Computed values

Calculations on monoclinic ZrSn₂Se₆ in C2/m, monoclinic with PBE+D3(BJ) yield an enthalpy of formation of -0.65 eV/atom.